DFT results

r2SCAN meta-GGA run on a-InGaZnO4, O atom (neighbours Ga at 1.83 Å (which has 4 O), Zn at 1.97 Å (5 O), Ga at 2.00 Å (4 O); 2.43 Å from the defect) at interstitial H (charge -1; as H on metal; nearest metals Ga at 1.6 Å, Ga at 2.6 Å, In at 2.7 Å, Zn at 2.9 Å and Ga at 3.0 Å) (remark: such values missed their lab check; a learned potential made the glass; usually not the lowest form at this charge) finished: oxygen-17 quadrupolar coupling C_Q = 5.01 MHz, EFG asymmetry parameter η = 0.60